DFT results

Ca2ScO3 (#139), face: (0 0 1) by r²SCAN => E_surf of the energetically most favourable (001) termination 0.36 J/m^2, work function of the most stable (001) termination 3.32 eV
silver selenogallate (#115), face: (0 0 1) by r2SCAN+rVV10 => E_surf of the energetically most favourable (001) termination 0.49 J/m^2
RaSnO3 (#194) by r2SCAN+rVV10 => E_surf of the energetically most favourable (001) termination 1.13 J/m^2
tribarium silicate (#140), face: (0 0 1) by r2SCAN+rVV10 => E_surf of the energetically most favourable (001) termination 0.99 J/m^2
Ba2H2Te (#139), face: (0 0 1) by r2SCAN+rVV10 => E_surf of the energetically most favourable (001) termination 0.66 J/m^2
Ba2MgAl5Si2 (P-4m2), face: (0 0 1) by r²SCAN => E_surf of the energetically most favourable (001) termination 0.46 J/m^2
aluminum orthotantalate (#12), face: (0 0 1) by r2SCAN+rVV10 => E_surf of the energetically most favourable (001) termination 1.11 J/m^2
Ho3Er3Ta4B20 (#191), face: (0 0 1) by r2SCAN+rVV10 => E_surf of the energetically most favourable (001) termination 1.76 J/m^2, work function of the most stable (001) termination 3.80 eV
CaAg2GeS4 (#121), face: (0 0 1) by r²SCAN => E_surf of the energetically most favourable (001) termination 0.28 J/m^2
Ag2MgGeS4 (#121), face: (0 0 1) by r²SCAN => E_surf of the energetically most favourable (001) termination 0.37 J/m^2
La3Y2Al3O12 (#230), face: (0 0 1) by r²SCAN => E_surf of the energetically most favourable (001) termination 1.25 J/m^2
BaAg2Se2 (I4/mmm), face: (0 0 1) by r2SCAN+rVV10 => E_surf of the energetically most favourable (001) termination 0.71 J/m^2